First-principles data

Within HSE06@PBE, trigonal GaAl$_{2}$As$_{3}$ (P3m1) ((0001) plane strained biaxially by +1.5%, remaining dimensions unchanged) is found to have a computed bandgap energy of 1.57 eV.

Within PBE+D3, cubic aluminum nitride (Fm-3m) is found to have a computed bandgap energy of 4.65 eV. Experimentally, AlN (wurtzite, P63mc) has a band gap of 6.1 eV (0 K).